Computed values

crystal; symmetry; case; expt.; theory; result
stillwellite-type BaBPO5; -; -; -; r²SCAN; "density 4.18 g/cm³; energy above the convex hull of competing phases -24 meV/atom; cohesive energy (E_coh) 6.13 eV per atom"
CaP; P-62m; -; -; r²SCAN; "density 2.45 g/cm³; energy above the convex hull of competing phases -35 meV/atom; cohesive energy (E_coh) 4.02 eV per atom"
Ba3NbSbAs2O; Pnma; -; -; r²SCAN+rVV10; "density 4.93 g/cm³; energy above the convex hull of competing phases 62 meV/atom; cohesive energy (E_coh) 4.74 eV per atom"
Li2AgSi2; I4_1/amd; -; -; r²SCAN; "density 3.77 g/cm³; energy above the convex hull of competing phases 63 meV/atom; cohesive energy (E_coh) 3.22 eV per atom; density of states at the Fermi level 0.17 per eV per atom"
ScFe4Si2; Pnnm; NSP calculation; -; r²SCAN; "density 6.30 g/cm³; cohesive energy (E_coh) 4.71 eV per atom; density of states at the Fermi level 1.45 per eV per atom"
Na2PdH2; I4/mmm; -; -; r²SCAN; "density 3.64 g/cm³; energy above the convex hull of competing phases -45 meV/atom; density of states at the Fermi level 0.07 per eV per atom"
LaAsO3; Pm-3m; -; -; r²SCAN+rVV10; "density 6.53 g/cm³; energy above the convex hull of competing phases 597 meV/atom; cohesive energy (E_coh) 5.29 eV per atom; density of states at the Fermi level 0.19 per eV per atom"
In4SnTeI4; I4; -; -; r²SCAN+rVV10; "density 5.16 g/cm³; energy above the convex hull of competing phases 92 meV/atom; cohesive energy (E_coh) 2.63 eV per atom"
KRu2B2; I4/mmm; -; -; r²SCAN; "density 4.77 g/cm³; cohesive energy (E_coh) 5.23 eV per atom; density of states at the Fermi level 0.396 per eV per atom"
PtCuBe4; F222; -; -; r²SCAN; "density 8.26 g/cm³; cohesive energy (E_coh) 4.45 eV per atom; density of states at the Fermi level 0.23 per eV per atom"
CaIn2O4; C2/m; -; -; r²SCAN; "density 5.55 g/cm³; energy above the convex hull of competing phases 59 meV/atom; cohesive energy (E_coh) 4.81 eV per atom"
SrZnSiSe4; I222; -; SrZnSiSe4 (orthorhombic): density = 4.503 g/cm³ (calculated from X-ray cell); r²SCAN+rVV10; "density 4.55 g/cm³; energy above the convex hull of competing phases 3 meV/atom; cohesive energy (E_coh) 3.90 eV per atom"
CaMg2Au; Cmcm; -; -; r²SCAN; "density 4.96 g/cm³; energy above the convex hull of competing phases -8 meV/atom; cohesive energy (E_coh) 2.76 eV per atom; density of states at the Fermi level 0.45 per eV per atom"
NaBiTe2; R-3m; -; -; r²SCAN+rVV10; "density 6.26 g/cm³; energy above the convex hull of competing phases -63 meV/atom"
CdSeO3; R-3; -; -; r²SCAN+rVV10; "density 5.41 g/cm³; energy above the convex hull of competing phases 81 meV/atom; cohesive energy (E_coh) 3.61 eV per atom"
GdAg2In; Fm-3m; -; -; r²SCAN; "density 9.47 g/cm³; energy above the convex hull of competing phases -17 meV/atom; cohesive energy (E_coh) 3.42 eV per atom; density of states at the Fermi level 0.33 per eV per atom"